DFT results

## LiZn3Sc8Ni4 (I4/mmm)
DFT (r2SCAN) results
near-Fermi-level density of states (DOS, window half-width ≈ 0.4 eV): 0.658 states/eV per atom
excess enthalpy over a mechanical mixture of P4/mmm LiSc2Ni and P4/mmm ZnSc2Ni: -7.062 meV/atom

## TaIr2Cu (I4/mmm), neutral Ir vacancy (VIr), 32-atom cell
N12 results
near-Fermi-level density of states (DOS, window half-width ≈ 0.4 eV): 0.583 states/eV per atom

## Y2RuFeSi2 (P-4m2), substitutional Pb on the Si site (PbSi), 1 in 8
HSEsol results
near-Fermi-level density of states (DOS, window half-width ≈ 0.4 eV): 0.477 states/eV per atom

## La3Ga6SiGe5 (R3)
hybrid DFT (HSE06) results
near-Fermi-level density of states (DOS, window half-width ≈ 0.4 eV): 0.274 states/eV per atom
excess enthalpy over a mechanical mixture of P-3m1 LaGa2Ge2 and P-3m1 LaGa2Si2: -0.144 meV/atom